DFT results

amorphous oxide with a metal composition of In:Ga:Zn = 2:1:2, O atom (bonded to 2 In and 2 Ga at 1.83 to 2.58 Å), defect-free, quenched sample 5 by HSE06 on r2SCAN geometries (remark: such values missed their lab check; a learned potential made the glass) → ¹⁷O C_Q 4.46 MHz
zincblende Si₀.₅Ge₀.₅, complex formed by a silicon vacancy and phosphorus substituting for germanium (V_Si–P_Ge), an ordered alloy, net spin 1 μB at charge 0 and 2 μB at charge -1 by HISS (remark: the spin is unsure) → generalised configuration coordinate offset ΔQ between the 0 and -1 charge states 4.11 amu^½ Å, maximum displacement of any atom between the q = 0 and q = -1 geometries 0.25 Å